Simulation summary

the gas-phase ion-pair formation e⁻ + BMe3(NCMe) → BMe2(NCMe)⁺ + CH3⁻ + e⁻ (NCMe: acetonitrile) was studied in PBE0-D3(BJ)//ωB97X-D3(BJ) (remark: not checked against measurements), where its thermochemical threshold Eth(0 K) equals 8.37 eV.
Within B2GP-PLYP-D3(BJ)//ωB97X-D3(BJ), the gas-phase DEA reaction e⁻ + SnS → Sn + S⁻ (remark: not checked against measurements; an atom's spin-orbit lowering may be too small) is found to have a thermochemical threshold Eth(0 K) of 2.87 eV.
Within rev-vdW-DF2//r2SCAN+rVV10, the reaction O-SiH3* + N2O → O-SiH2(OH)* + N2 (oxidant's insertion; following O-H* + SiH3(NiPr2) → O-SiH3* + HNiPr2; the grafted Si is bonded to one O of the surface) on hydroxylated α-cristobalite SiO2(101) with 4.9 single silanols per nm² (slab model with a 1.63 nm² lateral cell) (remark: not checked against measurements) is found to have an adsorption energy prior to reaction, negative for binding of -0.24 eV, an energy of the separated products relative to the separated reactants of -3.78 eV, a reaction energy at the most stable site found, from separated reactants to separated products of -4.04 eV, a reaction energy to the adsorbed product state, referenced to the separated reactants, before desorption of -3.92 eV and an E_des of the gaseous product of 0.13 eV.
An In atom (bonded to 6 O at 2.05 to 2.50 Å) in amorphous InGaZnO4 (a-InGaZnO4) (melt-quench model no. 4, without defects) was studied in r²SCAN (remark: such values missed their lab check, which had only other elements; a learned potential made the glass), where its ¹¹⁵In quadrupolar coupling constant C_Q equals -119 MHz and its quadrupolar asymmetry equals 0.87.
the reaction Ru(acac)2(CO)2(g) + 3 AlH3(N(CH3)3)(g) → Ru(s) + 3 AlH2(acac)(g) + 3/2 N(CH3)3(g) + 3/2 HCN(g) + 4 H2(g) (acac: acetylacetonate) was studied in RPBE//rev-vdW-DF2 (remark: this method missed its lab check, putting depositions too far uphill), where its E_elec(products) − E_elec(reactants) equals -1.48 eV, its free energy change of the reaction at 200 °C, 1 bar of each gas equals -6.28 eV, its free energy change of the reaction at 300 °C, 1 bar of each gas equals -7.10 eV and its free energy change of the reaction at 400 °C, 1 bar of each gas equals -7.94 eV.
The etch step SOCl2(g) → Cl (on 1 Ti) + SOCl (on 1 O and 1 Ti) (SOCl2 breaking its S-Cl bond) on adsorbate-free anatase TiO2(101) (simulation box with 1.16 nm² in-plane area) was studied in r2SCAN+rVV10, where its zero-point energy correction to the barrier relative to the adsorbed reactant equals -0.02 eV, its ZPE(TS) − ZPE(separated reactants) equals 0.01 eV, its zero-point energy term in the adsorption energy of the pre-reaction complex equals 0.03 eV and its ZPE correction to ΔE_rxn (product relative to separated reactants) equals 0.03 eV.
F on O's site next to Mg on In's site in bixbyite In2O3 (Ia-3) (charge +1, spin 1/2, on the In site with 6 O at a mean 2.18 Å, about C1 symmetry, nucleus: F with 1 Mg at 2.14 Å and 3 In at 2.23 to 2.42 Å, part of the defect, 3.02 Å from the atom with the most spin) was studied in DD-PBE0 on HSE06 geometries, where its isotropic ¹⁹F hyperfine coupling constant equals -4.04 MHz, its ¹⁹F dipolar hyperfine coupling T (A∥ = A_iso + 2T) equals 5.27 MHz and its net unpaired spin inside the atomic Voronoi polyhedron equals 0.001 electrons.
A C atom (bonded to 2 H, C and Zn; one of 2 alike) of intact adsorbed ZnEt2 on hydroxylated α-Al2O3(0001), with 15.3 bridging OH per nm² (coverage 0.73 per nm²) was studied in r2SCAN ΔSCF on r2SCAN+rVV10 geometries (remark: its lab check passed, but had no case like this), where its C 1s binding energy (referenced to the vacuum level of the adsorbate-free surface, calibrated to one measured line) equals 287.88 eV.
Within HSE06, a vacancy of Hf beside a vacancy of S in free-standing monolayer 1T-HfS2 is found to have a favored charge state with the Fermi energy at the gap centre of 0.00 e, a most positive stable charge state of 2 e and a smallest stable q (signed) of -2 e.
Within scalar-relativistic MP2, the isolated neutral Be–P diatomic system (lowest electronic state found, unrestricted calculation) (remark: unlike r2SCAN's) is found to have an excess of α over β electrons at an interatomic distance of 1.8 Å of 3.
Within r²SCAN, an O vacancy holding one H (charge 0; as H on metal; the missing O was bonded to 3 Ga; nearest metals Ga at 1.8 Å, Ga at 2.0 Å, Ga at 2.7 Å, Ga at 3.1 Å and Ga at 3.4 Å) in indium gallium oxide (amorphous, 1 In per 5 Ga) (remark: not checked against measurements; a learned potential made the glass; this form is never the stable one in HSE06) is found to have a standard deviation of the full EPR spectrum due to In, Ga and H hyperfine splittings of 114.3 mT, a standard deviation of the full EPR spectrum due to In, Ga and H hyperfine splittings excluding the largest-contributing nucleus of 24.2 mT and a spin PR (fraction of the ~180-atom supercell) of 0.027.
gaseous Al(GeH3)Cl2⁺ (doublet, cation of: dichloro(germyl)aluminium) was studied in ωB97X-D3(BJ), where its ZPVE equals 0.701 eV and its maximum harmonic wavenumber ν̃_max equals 2271 cm⁻¹.
Within LDA on r2SCAN+rVV10 geometries, a free-standing HfO2 slab (parent phase: tetragonal P42/nmc, orientation: (101), cation layers: 5) (Miller indices referred to a 3.6 × 3.6 × 5.2 Å cell, 2 H2O adsorbed per 45 Å² surface cell on each side) (remark: not checked against measurements; it may have no barrier to the lower form; sensitive to the arrangement of H; only metastable) is found to have a magnitude of the vacuum-level offset between the two faces of 0.01 eV.
Within r²SCAN, Ni migration by the vacancy mechanism in TiN (Fm-3m) (on N's site, paired with a vacancy of N) (remark: this method missed its lab check) is found to have an activation energy of diffusion at a fixed vacancy concentration of 2.79 eV.
Within r2SCAN with semicore states, the 28 In atoms in amorphous In-Ga-Zn oxide (In:Ga:Zn = 2:2:1) (defect-free, quenched sample 7) (remark: such values missed their lab check, which had only other elements; a learned potential made the glass) is found to have a site-averaged absolute value of C_Q for ¹¹⁵In (all In sites) of 239 MHz, an average absolute ¹¹⁵In NQCC (C_Q) across the 9 sites bonded to 5 O atoms of 315 MHz and an average absolute ¹¹⁵In NQCC (C_Q) across the 18 sites bonded to 6 O atoms of 196 MHz.
the gas-phase dissociative ionization e⁻ + RuCp(SiH3)(CO)2 → RuCp(CO)2 + SiH3⁺ + 2 e⁻ was studied in r2SCAN-D4//ωB97X-D3(BJ) (remark: not checked against measurements), where its thermochemical threshold Eth(0 K) equals 11.30 eV.
niobium-doped R3m InGaZnO4 with a dopant concentration of 1.4×10²¹ cm⁻³ (11.1% of the indium sites) (Ga and Zn ordered into separate layers, periodic C1h impurity centers in the neutral charge state, lattice vectors from r2SCAN before doping, SOC off) was studied in HSE06 on r2SCAN geometries (remark: not checked against measurements; another form is close in energy, and other methods may prefer it), where its calculated average position of the spin-majority impurity-derived gap band with respect to the valence band top equals 2.53 eV, its calculated minimum energy E_min of the impurity-derived majority-spin gap states (vs. VBM) equals 2.46 eV, its calculated height of the majority-spin in-gap dopant band top above the VB edge equals 2.55 eV, its fractional occupation of the majority-spin impurity band in the band gap equals 100 %, its Nb character of the majority-spin in-gap impurity band equals 77 % and its weight of the majority-spin in-gap impurity band on the neighbors of Nb equals 10 %.
Within PBEsol on r2SCAN+rVV10 geometries, C_N substitutional defect at the 180° DW on (10-10) in wz-AlN (inversion domain boundary of zigzag IDB* type, charge state -1, wall area per defect 185 Å², wall advancing as a flat plane) (remark: not checked against measurements; uncorrected for its images' field, which can attract the wall) is found to have a ΔE‡ of the domain-wall step through the defect, easier direction of 5.264 eV, a barrier to the wall stepping through the defect in the less favourable direction of 5.340 eV, a ΔE_barrier for the DW to pass the defect, overall, easier direction of 5.624 eV and an overall barrier to wall passage through the defect, higher-barrier direction of 5.641 eV.
Ti(OMe)4 adsorbed on Ir(111), with a quarter layer of O in fcc hollows (2×2) (0.98 intact molecules per nm²) was studied in vdW-DF2 (remark: a bond of the surface opens), where its shortest Ti_ads–O_surf bond distance equals 1.78 Å.
the gas-phase dissociation PH2Ph → PHPh + H was studied in ωB97M-V//ωB97X-D3(BJ) (remark: not checked against measurements), where its energy required to break the bond at T = 0 K equals 3.26 eV.
Within PBEsol on rescaled r2SCAN geometries, a free-standing [111] NW (diameter 0.57 nm) of AlRh (Pm-3m) (10 atoms/cell, cell formula Al5Rh5) is found to have a calculated band gap of 0.06 eV.
Within transition-state theory on r2SCAN+rVV10, the reaction Ga (adatom) + Ge (top layer) → Ga (top layer) + Ge (adatom) (an adatom's exchange into the top layer) on clean Si(001)-(2×1) surface with Ge as the topmost atomic layer (slab model with a 2.36 nm² lateral cell) (remark: not checked against measurements) is found to have a common logarithm of the reaction rate constant over the barrier (s⁻¹) at T = 400 °C of 6.5, a common logarithm of the reaction rate constant over the barrier (s⁻¹) at T = 600 °C of 7.9, a common logarithm of the reaction rate constant over the barrier (s⁻¹) at T = 800 °C of 8.8 and a common logarithm of the reaction rate constant over the barrier (s⁻¹) at T = 1000 °C of 9.4.
the gas-phase dissociative electron attachment e⁻ + Ge(O)H → GeH⁻ + O was studied in CCSD(T)//ωB97X-D3(BJ) (remark: not checked against measurements), where its thermochemical threshold Eth(0 K) equals 3.41 eV.
one Ag dopant at a first-layer Mo lattice site of the Mo(110) slab was studied in RPBE on rescaled rev-vdW-DF2 geometries (remark: the same calculation in rev-vdW-DF2 missed its lab check on pure metals), where its energy to replace one molybdenum atom with silver using the elemental solids as reservoirs equals 0.22 eV and its seg. energy (ref. like site at depth 4.4 Å, negative favors this site) equals -1.72 eV.
An ordered monolayer of the carboxylic acid C19H38O2 (R-COOH → RCOO* + ½ H2, R = octadecyl) on bare Cu(100) was studied in r2SCAN+rVV10 on rev-vdW-DF2 geometries (remark: this kind of calculation missed its lab check), where its most favourable monolayer density in terms of energy per molecule (of 3.94, 4.51 and 5.26) equals 3.94 molecules/nm².
Within ωB97M-V/SMD//B3LYP-D4, the third transition state in the aqueous cleavage of the Si-O bond of Si(OH)2F-OSi(OH)3 (a cluster model of SiO2) by water (helped by acetic acid) (3 further explicit waters, etchant at 1 mol/L, associative path; at this point: Si-O breaks) is found to have a Si(central)–O(leaving) Wiberg index of 0.19, a central Si atomic charge (IAO) of 1.97 e and an IAO partial charge of the leaving oxygen atom of -0.88 e.
the gas-phase reaction Ga(OEt)3 → GaH(OEt)2 + MeCHO was studied in transition-state theory on r2SCAN-D4//PBE0-D3(BJ) (remark: not checked against measurements), where its log10 of the first-order rate coefficient at the high-pressure limit, in s⁻¹, at 200 °C equals -1.6, its log10 of the first-order rate coefficient at the high-pressure limit, in s⁻¹, at 300 °C equals 1.1 and its log10 of the first-order rate coefficient at the high-pressure limit, in s⁻¹, at 400 °C equals 3.0.
Within unimolecular rate theory on ωB97M(2)//PBE0-D3(BJ), gaseous SiCl2(CH3)2 (10 Pa in 100 Pa of N2) (remark: the same calculation in ωB97M-V missed its lab check on main-group rates; faster routes may be missing) is found to have a common logarithm of the total one-step unimolecular decomposition rate constant, in s⁻¹, at 100 °C of -32.3, a common logarithm of the total one-step unimolecular decomposition rate constant, in s⁻¹, at 200 °C of -22.6, a common logarithm of the total one-step unimolecular decomposition rate constant, in s⁻¹, at 300 °C of -16.2, a common logarithm of the total one-step unimolecular decomposition rate constant, in s⁻¹, at 400 °C of -11.5 and a temperature at which the overall one-step unimolecular dissociation rate reaches 0.01 s⁻¹ of 730 °C.
The point defect As_Si in zinc-blende Ge0.5Si0.5 (chemical potentials referenced to the elemental phases) was studied in r2SCAN with HSE06 band edges (remark: not checked against measurements), where its defect formation energy E^f for a mid-gap Fermi level equals 0.34 eV and its preferred defect charge q with the electron chemical potential at mid-gap equals 1 e.
Within a collision-limit estimate on ωB97M(2)//PBE0-D3(BJ), the gas-phase reaction [AlMe2(SH)]2 → 2 AlMe2(SH) (remark: not checked against measurements) is found to have a log10 of an upper bound on the high-pressure rate constant in s⁻¹ at 200 °C of 3.5, a log10 of an upper bound on the high-pressure rate constant in s⁻¹ at 300 °C of 6.4 and a log10 of an upper bound on the high-pressure rate constant in s⁻¹ at 400 °C of 8.4.
Within r2SCAN+rVV10, SiH2(ads) on clean Rh(111) (1.01 intact molecules per nm²) (remark: this method missed its lab check; partly dissociated, with a bond stretched by over 18%; at best metastable, as a reacted form is lower in r2SCAN+rVV10) is found to have an adsorption energy E_ads (negative = exothermic) of -4.79 eV.
Within r2SCAN + Kubo-Greenwood on PBEsol geometries, random vacancies on the Al sublattice of Al5W (P6322) (6.2 defects per 100 lattice sites, i.e. 8% of the Al sublattice, static lattice, directionally averaged) (remark: not checked against measurements; many defects may have changed form on relaxing) is found to have a residual resistivity ρ0 of 144 μΩ cm and a residual resistivity per unit defect concentration of 23 μΩ cm per % of sites.